{"compound": "amorphous oxide of In and Zn in the atomic ratio 5:1", "system": "In atom (with a share of the trapped electrons; neighbours O at 2.09, 2.19, 2.27 and 2.56 Å; nearest metal In at 3.20 Å; 1.71 Å from the defect) at an O vacancy with one H 3.4 Å away (charge -1; as H on metal; the missing O was bonded to 3 In and 1 Zn; the metals nearest to the vacant site are In at 1.7 Å, In at 2.0 Å, In at 2.4 Å, In at 2.5 Å and Zn at 3.7 Å)", "method": "r²SCAN ΔSCF", "remark": "not checked against measurements; a learned potential made the glass; the structure isn't a minimum in HSE06; it may ionize in a larger cell; metals trap two of the electrons, and in HSE06 such forms are almost never as stable as charge +1; without the cell's charged background, about 0.2 eV higher per unit of positive charge", "core-electron binding energy shift ΔCEBE of In 3d from the In mean in the defect-free film [eV]": -0.37}
{"compound": "amorphous multicomponent oxide with In, Ga and Zn cations in a mole ratio of 5:1:3", "system": "In atom (neighbours O at 2.06, 2.06, 2.06, 2.09 and 2.25 Å; nearest metal Ga at 3.05 Å), undefected host, quenched structure no. 6", "method": "LAK ΔSCF on r²SCAN geometries", "remark": "not checked against measurements; a learned potential made the glass", "core-electron binding energy shift ΔCEBE of In 3d from the In mean in the defect-free film [eV]": -0.13}